Simulation summary

When an In atom (with a share of the trapped electrons; neighbours O at 2.16, 2.21, 2.32 and 2.33 Å; nearest metal Zn at 2.73 Å; 1.9 Å from the defect) at an O vacancy (charge 0; the missing O was bonded to 2 In, 1 Ga and 1 Zn; nearest metals In at 1.9 Å, Zn at 2.0 Å, Ga at 2.0 Å, In at 2.1 Å and Zn at 3.3 Å) in InGaZnO4 with an amorphous structure is calculated with LAK on r2SCAN geometries (remark: such values missed their lab check, which had only other elements; a learned potential made the glass; the sign means little, as η is near 1), the C_Q (e²qQ/h) of ¹¹⁵In is 213 MHz and the asymmetry η_Q of the quadrupole coupling tensor is 0.84.